At the DEVSIM, from AMSET on HSE06's bands level, InS (space group Pnnm) (carriers: holes, level: amset-hse06, length: 16, thickness: 5, oxide: 1, gates: 2, supply: 0.7, off: -8) shows a p-channel ION of 687 μA/μm.